Calculated properties

Crystal, Theory, Cohesive energy [eV per atom]
fluorite-type LuH2, r2SCAN meta-GGA, 3.74